{"compound": "monoclinic hafnia", "system": "Au substituting for Hf (Au_Hf), lowest-energy configuration for each charge state", "method": "r2SCAN", "remark": "not checked against measurements", "minimum principal component of the elastic dipole tensor, charge state -1, Fermi level at the valence band maximum (positive for expansion) [eV]": 1.9, "middle eigenvalue of the elastic dipole tensor, charge state -1, E_F at the valence band maximum (positive for lattice expansion) [eV]": 6.6, "largest elastic dipole eigenvalue at charge -1, Fermi energy at the valence-band maximum (positive if the lattice expands) [eV]": 12.5}
{"compound": "beta-gallium(III) oxide", "system": "H–Li complex (Hᵢ–Li_Ga), lowest-energy configuration for each charge state", "method": "DD-r²SCAN", "remark": "the supercell may bias an open shell's anisotropy; not checked against measurements", "lowest eigenvalue of the elastic dipole tensor in charge state 0 (positive for lattice expansion) [eV]": -1.5, "median of the three elastic dipole tensor eigenvalues for the defect with charge 0 (positive when the crystal tends to expand) [eV]": 2.2, "largest eigenvalue of the defect force-dipole tensor at charge 0 (positive when the defect expands the lattice) [eV]": 6.9}
{"compound": "zinc-blende InP", "space_group": "F-43m", "system": "vacancy of In next to interstitial H, in its lowest form at each charge", "method": "HSE06", "minimum principal component of the elastic dipole tensor, charge state -2, Fermi level at the valence band maximum (positive for expansion) [eV]": -6.7, "middle eigenvalue of the elastic dipole tensor, charge state -2, E_F at the valence band maximum (positive for lattice expansion) [eV]": -4.9, "largest elastic dipole eigenvalue at charge -2, Fermi energy at the valence-band maximum (positive if the lattice expands) [eV]": -4.9}
{"compound": "3C-silicon carbide", "system": "vacancy–P complex (V_C–P_Si), lowest-energy configuration for each charge state", "method": "r2SCAN", "remark": "not checked against measurements", "minimum principal component of the elastic dipole tensor, charge state +1, Fermi level at the valence band maximum (positive for expansion) [eV]": -11.3, "middle eigenvalue of the elastic dipole tensor, charge state +1, E_F at the valence band maximum (positive for lattice expansion) [eV]": -11.3, "largest elastic dipole eigenvalue at charge +1, Fermi energy at the valence-band maximum (positive if the lattice expands) [eV]": 15.1}
{"compound": "Ta", "space_group": "Im-3m", "system": "interstitial F, in the lowest form on its migration path", "method": "RPBE", "remark": "the same calculation in PBEsol missed its lab check", "lowest principal value of the force dipole tensor (positive when it dilates the crystal) [eV]": 11.0, "intermediate eigenvalue of the elastic dipole tensor (positive for lattice expansion) [eV]": 11.0, "largest eigenvalue of the defect force-dipole tensor (positive when the defect expands the lattice) [eV]": 16.3}
{"compound": "2H-aluminum nitride", "system": "S interstitial defect (Sᵢ), at the energy minimum of the migration path", "method": "HSE06", "remark": "depends on the cell's size; a rival form or path lies close; not checked against measurements", "minimum principal component of the elastic dipole tensor, charge state -2, Fermi level at the valence band maximum (positive for expansion) [eV]": 11.0, "middle eigenvalue of the elastic dipole tensor, charge state -2, E_F at the valence band maximum (positive for lattice expansion) [eV]": 38.0, "largest elastic dipole eigenvalue at charge -2, Fermi energy at the valence-band maximum (positive if the lattice expands) [eV]": 38.9}
{"compound": "bromellite (beryllia)", "system": "vacancy–Cu complex (V_Be–Cu_Be), at the energy minimum of the migration path", "method": "r2SCAN", "remark": "a rival form or path lies close; the supercell may bias an open shell's anisotropy; not checked against measurements", "minimum principal component of the elastic dipole tensor, charge state -2, Fermi level at the valence band maximum (positive for expansion) [eV]": 6.8, "middle eigenvalue of the elastic dipole tensor, charge state -2, E_F at the valence band maximum (positive for lattice expansion) [eV]": 22.6, "largest elastic dipole eigenvalue at charge -2, Fermi energy at the valence-band maximum (positive if the lattice expands) [eV]": 24.7}
{"compound": "β-silicon nitride", "system": "Sb substituting for Si (Sb_Si), lowest-energy configuration for each charge state", "method": "DD-r²SCAN", "remark": "not checked against measurements", "minimum principal component of the elastic dipole tensor, charge state +1, Fermi level at the valence band maximum (positive for expansion) [eV]": 14.8, "middle eigenvalue of the elastic dipole tensor, charge state +1, E_F at the valence band maximum (positive for lattice expansion) [eV]": 16.5, "largest elastic dipole eigenvalue at charge +1, Fermi energy at the valence-band maximum (positive if the lattice expands) [eV]": 16.7}
{"compound": "wurtzite gallium(III) nitride", "space_group": "P6₃mc", "system": "vacancy–Li complex (V_N–Li_Ga), lowest-energy configuration for each charge state", "method": "r2SCAN", "remark": "not checked against measurements", "minimum principal component of the elastic dipole tensor, charge state +1, Fermi level at the valence band maximum (positive for expansion) [eV]": 7.3, "middle eigenvalue of the elastic dipole tensor, charge state +1, E_F at the valence band maximum (positive for lattice expansion) [eV]": 10.7, "largest elastic dipole eigenvalue at charge +1, Fermi energy at the valence-band maximum (positive if the lattice expands) [eV]": 12.1}
{"compound": "rock-salt TiN", "space_group": "Fm-3m", "system": "Ag on Ti's site next to a vacancy of Ti, in the lowest form on its migration path", "method": "PBEsol", "remark": "a rival form or path lies close; not checked against measurements", "lowest principal value of the force dipole tensor (positive when it dilates the crystal) [eV]": 3.8, "intermediate eigenvalue of the elastic dipole tensor (positive for lattice expansion) [eV]": 6.1, "largest eigenvalue of the defect force-dipole tensor (positive when the defect expands the lattice) [eV]": 9.7}
{"compound": "c-silicon", "system": "N at a substitutional site (N_Si), lowest-energy configuration for each charge state", "method": "DD-r²SCAN", "minimum principal component of the elastic dipole tensor, charge state -1, Fermi level at the valence band maximum (positive for expansion) [eV]": -20.3, "middle eigenvalue of the elastic dipole tensor, charge state -1, E_F at the valence band maximum (positive for lattice expansion) [eV]": -20.3, "largest elastic dipole eigenvalue at charge -1, Fermi energy at the valence-band maximum (positive if the lattice expands) [eV]": 1.0}
{"compound": "Mo", "space_group": "Im-3m", "system": "In on Mo's site next to a vacancy of Mo, in the lowest form on its migration path", "method": "PBEsol", "remark": "this method missed its lab check", "lowest principal value of the force dipole tensor (positive when it dilates the crystal) [eV]": -7.9, "intermediate eigenvalue of the elastic dipole tensor (positive for lattice expansion) [eV]": -2.2, "largest eigenvalue of the defect force-dipole tensor (positive when the defect expands the lattice) [eV]": -2.2}
{"compound": "L12 scandium trialuminide", "system": "Ru substituting for Al (Ru_Al)", "method": "RPBE", "remark": "not checked against measurements", "lowest principal value of the force dipole tensor (positive when it dilates the crystal) [eV]": -2.0, "intermediate eigenvalue of the elastic dipole tensor (positive for lattice expansion) [eV]": -1.2, "largest eigenvalue of the defect force-dipole tensor (positive when the defect expands the lattice) [eV]": -1.2}
{"compound": "hexagonal La2O3", "space_group": "P-3m1", "system": "Hf on La's site, in its lowest form at each charge", "method": "r2SCAN", "remark": "not checked against measurements", "minimum principal component of the elastic dipole tensor, charge state -1, Fermi level at the valence band maximum (positive for expansion) [eV]": -5.6, "middle eigenvalue of the elastic dipole tensor, charge state -1, E_F at the valence band maximum (positive for lattice expansion) [eV]": -0.2, "largest elastic dipole eigenvalue at charge -1, Fermi energy at the valence-band maximum (positive if the lattice expands) [eV]": 1.6}
{"compound": "rocksalt magnesia", "system": "H–H complex (Hᵢ–Hᵢ), lowest-energy configuration for each charge state", "method": "HSE06", "remark": "the pair may not be bound; not checked against measurements", "minimum principal component of the elastic dipole tensor, charge state -2, Fermi level at the valence band maximum (positive for expansion) [eV]": 20.8, "middle eigenvalue of the elastic dipole tensor, charge state -2, E_F at the valence band maximum (positive for lattice expansion) [eV]": 26.5, "largest elastic dipole eigenvalue at charge -2, Fermi energy at the valence-band maximum (positive if the lattice expands) [eV]": 27.1}
{"compound": "zincblende aluminum arsenide", "space_group": "F4̄3m", "system": "vacancy–C complex (V_As–C_As), lowest-energy configuration for each charge state", "method": "HSE06", "remark": "not checked against measurements", "minimum principal component of the elastic dipole tensor, charge state +2, Fermi level at the valence band maximum (positive for expansion) [eV]": -7.8, "middle eigenvalue of the elastic dipole tensor, charge state +2, E_F at the valence band maximum (positive for lattice expansion) [eV]": -7.0, "largest elastic dipole eigenvalue at charge +2, Fermi energy at the valence-band maximum (positive if the lattice expands) [eV]": -2.6}